Simulation summary

At the transition-state theory on r2SCAN+rVV10 (no better than guessing on published processes) level, the initial uptake of bis(ethylcyclopentadienyl)ruthenium after the inhibitor aniline (100 Pa; a full layer wherever it stays) on bare W(110) versus methylated amorphous SiO2 (a model of SiOCH), with 2.8 Si-CH3 and 1.4 OH per nm² (precursor at 10 Pa) (remark: this method missed its lab check on sticking probabilities; first steps on ideal surfaces, not a film's selectivity; one patch of a glass that a learned potential made; the slab may have a lower form; this approach missed its lab check on selectivity; uptake on SiOCH is rough; uptake on W(110) may be too high) shows a log10 of the uptake rate ratio of W(110) to SiOCH at 250 °C of 18.6 and a log10 of the uptake rate ratio of W(110) to SiOCH at 350 °C of 15.5.